At the Boltzmann transport at a constant relaxation time (r²SCAN's bands fitted to HSE06's, with spin-orbit coupling) level, Mg3NbON3 (Pm-3m) (temperature: 600, bands: hse06, doping: 21) shows a thermoelectric power for 10²¹ electrons/cm³ at 600 K assuming a constant relaxation time of -65 uV/K, a conductivity effective mass m*_c at 600 K for an electron concentration of 10²¹ cm⁻³ of 0.30 m₀, a Fermi surface complexity factor at an electron concentration of 10²¹ cm⁻³ and 600 K of 7.2, a power factor S²σ at optimal electron doping at 600 K for a relaxation time of 10 fs of 62.2 μW/(cm K²), a best-axis power factor S²σ at optimal electron doping at 600 K for a relaxation time of 10 fs of 62.2 μW/(cm K²) and an n-type PF_best/PF_worst at 600 K and the optimal doping for the best axis of 1.0. At the a constant relaxation time in r²SCAN with spin-orbit coupling level, cubic Tl3VSe4 (I-43m) (temperature: 600, doping: 21) shows a thermoelectric power for 10²¹ electrons/cm³ at 600 K assuming a constant relaxation time of -200 uV/K and a S (p-type, 10²¹ cm⁻³, 600 K, constant τ) of 186 uV/K. At the a constant relaxation time in r²SCAN with spin-orbit coupling level, monoclinic titanium triselenide (P2_1/m) (temperature: 600, doping: 21) shows a thermoelectric power for 10²¹ electrons/cm³ at 600 K assuming a constant relaxation time of -127 uV/K and a S (p-type, 10²¹ cm⁻³, 600 K, constant τ) of 80 uV/K. At the Boltzmann transport at a constant relaxation time (r²SCAN's bands fitted to HSE06's, with spin-orbit coupling) level, monoclinic RbCuH2 (C2/c) (temperature: 600, bands: hse06, doping: 21) shows a thermoelectric power for 10²¹ electrons/cm³ at 600 K assuming a constant relaxation time of -41 uV/K, a conductivity effective mass m*_c at 600 K for an electron concentration of 10²¹ cm⁻³ of 0.51 m₀, a Fermi surface complexity factor at an electron concentration of 10²¹ cm⁻³ and 600 K of 1.6, a power factor S²σ at optimal electron doping at 600 K for a relaxation time of 10 fs of 16.0 μW/(cm K²), a best-axis power factor S²σ at optimal electron doping at 600 K for a relaxation time of 10 fs of 23.9 μW/(cm K²) and an n-type PF_best/PF_worst at 600 K and the optimal doping for the best axis of 2.4.